First-principles data

Within LAK on r²SCAN geometries, the 91 O atoms in amorphous In-Ga-Zn oxide (In:Ga:Zn = 2:1:2) (defect-free, quenched sample 7) (remark: such values missed their lab check; a learned potential made the glass) is found to have an average absolute nuclear quadrupole coupling constant C_Q of ¹⁷O across all sites of 3.03 MHz, a mean absolute ¹⁷O quadrupolar coupling constant C_Q over the 31 sites coordinated by 3 metal atoms of 4.16 MHz and a mean absolute ¹⁷O quadrupolar coupling constant C_Q over the 60 sites coordinated by 4 metal atoms of 2.44 MHz.

The 98 O atoms in a-In–Ga–Zn–O with cation ratio In:Ga:Zn = 3:1:1 (pristine structure from quench run 5) was studied in r²SCAN with semicore states (remark: such values missed their lab check; a learned potential made the glass), where its average absolute nuclear quadrupole coupling constant C_Q of ¹⁷O across all sites equals 3.45 MHz, its mean absolute ¹⁷O quadrupolar coupling constant C_Q over the 47 sites coordinated by 3 metal atoms equals 4.72 MHz and its mean absolute ¹⁷O quadrupolar coupling constant C_Q over the 51 sites coordinated by 4 metal atoms equals 2.28 MHz.

Within r²SCAN with semicore states, the 102 O atoms in a-In-Zn-O (cation ratio In:Zn = 5:1) (pristine structure from quench run 6) (remark: such values missed their lab check; a learned potential made the glass) is found to have an average absolute nuclear quadrupole coupling constant C_Q of ¹⁷O across all sites of 2.84 MHz, a mean absolute ¹⁷O quadrupolar coupling constant C_Q over the 28 sites coordinated by 3 metal atoms of 4.05 MHz and a mean absolute ¹⁷O quadrupolar coupling constant C_Q over the 74 sites coordinated by 4 metal atoms of 2.38 MHz.

Within r²SCAN with semicore states, the 90 O atoms in a-Ga-Zn-O (cation ratio Ga:Zn = 1:1) (pristine structure from quench run 4) (remark: such values missed their lab check; a learned potential made the glass) is found to have an average absolute nuclear quadrupole coupling constant C_Q of ¹⁷O across all sites of 4.14 MHz, a mean absolute ¹⁷O quadrupolar coupling constant C_Q over the 54 sites coordinated by 3 metal atoms of 5.00 MHz and a mean absolute ¹⁷O quadrupolar coupling constant C_Q over the 36 sites coordinated by 4 metal atoms of 2.84 MHz.

Within LAK on r²SCAN geometries, the 78 O atoms in a-Ga-Zn-O (cation ratio Ga:Zn = 1:5) (pristine structure from quench run 3) (remark: such values missed their lab check; a learned potential made the glass) is found to have an average absolute nuclear quadrupole coupling constant C_Q of ¹⁷O across all sites of 2.77 MHz, a mean absolute ¹⁷O quadrupolar coupling constant C_Q over the 16 sites coordinated by 3 metal atoms of 4.24 MHz and a mean absolute ¹⁷O quadrupolar coupling constant C_Q over the 60 sites coordinated by 4 metal atoms of 2.38 MHz.

Within r²SCAN with semicore states, the 84 O atoms in a-In–Ga–Zn–O with cation ratio In:Ga:Zn = 1:3:6 (pristine structure from quench run 7) (remark: such values missed their lab check; a learned potential made the glass) is found to have an average absolute nuclear quadrupole coupling constant C_Q of ¹⁷O across all sites of 3.85 MHz, a mean absolute ¹⁷O quadrupolar coupling constant C_Q over the 48 sites coordinated by 3 metal atoms of 4.84 MHz and a mean absolute ¹⁷O quadrupolar coupling constant C_Q over the 35 sites coordinated by 4 metal atoms of 2.49 MHz.